- Rh4Ge3As (Pm): DFT (r2SCAN) ΔHf -0.58 eV/atom
- Ca2TiWO6 (P21/c): derived from displacements and Berry phases for the dielectric response (r2SCAN+U+rVV10) lowest polar transverse optical phonon frequency ωTO 117 cm^-1
- ScRuGe (P-62m): DFT (r2SCAN) plasma frequency anisotropy ωp,mid/ωp,max along the principal axes 0.14, solar-weighted absorptance of a planar surface 46 %, T_vis (daylight, 10 nm thick film) 26 %, plasmonic FOM (−Re ε/Im ε) at 633 nm 0.00, R(633 nm) 54 %, polarization-dependent reflectance difference (633 nm) 6 points
- Ba3CoO5 (P4/ncc): hybrid DFT (HSE06) calculated direct band gap 2.16 eV, calculated band gap in the presence of spin-orbit coupling 2.15 eV